Q: What does GGA-PBEsol give for a (100) film of SrMgAg (about 9 Å thick (on the ordered crystal's own axes), with Hg for the outermost Ag)?
A: The ⟨d_NN⟩ is 2.997 Å, the thickness excluding van der Waals radii is 6.788 Å and the distance from a substituted site to the nearest host atom in the film is 2.886 Å.

Task: estimate the r²SCAN result for a (001) slab of Pd2Te [I4/mmm] (film thickness 8.2 Å).
Answer: ⟨d_NN⟩ 2.599 Å, film thickness measured between the outermost atomic centers 6.010 Å and shortest interatomic distance d_min 2.572 Å

Task: estimate the GGA-PBEsol result for a thin (10-11)-oriented layer of AlP3 (roughly 10 Å in thickness, outermost Al sites occupied by Ga).
Answer: ⟨d_NN⟩ 2.274 Å, thickness excluding van der Waals radii 7.485 Å and distance from a substituted site to the nearest host atom in the film 2.449 Å

Task: estimate the r²SCAN result for the (010) surface of GaAlN2 [Pna21] (6.3 Å film).
Answer: ⟨d_NN⟩ 1.834 Å, film thickness measured between the outermost atomic centers 4.774 Å and shortest interatomic distance d_min 1.781 Å

Q: What does r²SCAN give for the (101) surface of Sc5Ag4Zn [P4/mmm] (6.6 Å film)?
A: The ⟨d_NN⟩ is 2.786 Å, the film thickness measured between the outermost atomic centers is 6.000 Å and the shortest interatomic distance d_min is 2.554 Å.

Task: estimate the r²SCAN result for a (100) slab of GaAl2PAs2 [Immm] (film thickness 5.4 Å).
Answer: ⟨d_NN⟩ 2.517 Å, film thickness measured between the outermost atomic centers 3.682 Å and shortest interatomic distance d_min 2.419 Å

Q: What does HSE give for a (010) slab of ordered BaSe0.5Te0.5 [Pmmn] (film thickness 6.8 Å)?
A: The ⟨d_NN⟩ is 3.294 Å, the film thickness measured between the outermost atomic centers is 3.652 Å and the shortest interatomic distance d_min is 3.204 Å.

Q: What does r²SCAN give for a (100) slab of Y2NBi [P4/nmm] (film thickness 4.5 Å)?
A: The ⟨d_NN⟩ is 2.392 Å, the film thickness measured between the outermost atomic centers is 2.945 Å and the shortest interatomic distance d_min is 2.158 Å.

Q: What does r²SCAN give for the (100) surface of SrPtGa3 [Cmcm] (9.4 Å film)?
A: The ⟨d_NN⟩ is 2.627 Å, the film thickness measured between the outermost atomic centers is 9.216 Å and the shortest interatomic distance d_min is 2.422 Å.

Task: estimate the r²SCAN result for a (100) slab of ε1-Cu3Ge [Pmmn] (film thickness 8.3 Å).
Answer: ⟨d_NN⟩ 2.545 Å, film thickness measured between the outermost atomic centers 6.455 Å and shortest interatomic distance d_min 2.510 Å

Task: estimate the r²SCAN result for the (10-10) surface of AuCu2Sn3 [P-3m1] (7.3 Å film).
Answer: ⟨d_NN⟩ 2.593 Å, film thickness measured between the outermost atomic centers 5.757 Å and shortest interatomic distance d_min 2.457 Å

Q: What does r2SCAN+D3(BJ) give for a 2D sheet of AgP2BiSe6 [R-3] (2 monolayers)?
A: The ⟨d_NN⟩ is 2.325 Å, the thickness excluding van der Waals radii is 10.31 Å and the average spacing between adjacent layers is 6.754 Å.